ωB97M-V//ωB97X-D3(BJ) gives gaseous XeF2 (name: xenon difluoride) a Xe 5p weight in the hole orbital created by vertical ionization of 53 %, a F 2p weight in the hole orbital created by vertical ionization of 47 % and an RMS radius of the vertically ionized orbital of 1.7 angstrom.